First-principles data

Os [P63/mmc, no. 194], N trapped at a vacancy, N next to 3 Os
functional: r2SCAN
remark: not checked against measurements
vacancy trapping energy of interstitial nitrogen neglecting zero-point energy (positive when trapping is favorable): 2.19 eV
interstitial N–vacancy binding energy including zero-point energy (positive = attractive): 2.24 eV

VSi2 [P6222, no. 180], N trapped at a vacancy of V, N next to 4 Si
functional: r2SCAN
remark: not checked against measurements
vacancy trapping energy of interstitial nitrogen neglecting zero-point energy (positive when trapping is favorable): 0.72 eV
interstitial N–vacancy binding energy including zero-point energy (positive = attractive): 0.76 eV